DFT results

PBE predicts that LiZn (P4$_2$/mmc) (remark: doubtful: it includes the strain energy of another functional's geometry) has a configurational energy (Fd-3m ordering taken as zero) of 40.08 meV/atom. MACE-MPA-0 (machine-learned potential) gives ScGaN2 (R-3m) a configurational energy (Fd-3m ordering taken as zero) of -6.141 meV/atom.